Simulation summary

With hybrid DFT (HSE06), we obtain for a vacancy of O in α-Al2O3 (R-3c) (charge -1, spin 1/2, about C1 symmetry, nucleus: Al with 3 O at 1.92 to 2.03 Å, 2.68 Å from the atom with the most spin) (remark: this charge is never the stable one) a ²⁷Al nuclear quadrupole coupling constant (NQCC) of 11.5 MHz, an EFG asymmetry parameter η of 0.72, a ∫(ρ↑ − ρ↓) dV over the atom's Voronoi cell of 0.218 electrons, a PAW-sphere s spin population of the atom of 0.001 electrons, a p-projected spin magnetization within the atom's PAW sphere of 0.064 electrons and a d contribution to the site's PAW-sphere spin magnetisation of 0.026 electrons.
With PBEsol on HSE06 geometries, we obtain for Al on N's site in wurtzite AlN (P63mc) (charge +3, spin 1/2, about C1 symmetry, nucleus: Al with 3 N at 1.83 to 1.87 Å and 1 Al at 2.54 Å, 2.54 Å from the atom with the most spin) (remark: this charge is never the stable one) a ²⁷Al nuclear quadrupole coupling constant (NQCC) of 13.9 MHz and a ∫(ρ↑ − ρ↓) dV over the atom's Voronoi cell of 0.096 electrons.
With DD-PBE0 on HSE06 geometries, we obtain for the point defect Al_Hf in hafnium zirconate (HfZrO4) (Pc) (polar orthorhombic phase, Hf and Zr in alternate (001) planes, charge +1, spin 1, about C1 symmetry, nucleus: Al with 5 O at 1.84 to 1.94 Å, part of the defect, 1.94 Å from the atom with the most spin) (remark: a lower, rearranged state exists) a ²⁷Al nuclear quadrupole coupling constant (NQCC) of 4.62 MHz and a ∫(ρ↑ − ρ↓) dV over the atom's Voronoi cell of -0.009 electrons.